Formula & Symmetry & Functional & Volume [Å³ per atom] \\
\hline
K2Cu2NiF6 & C2/m & r2SCAN+U & 14.7 \\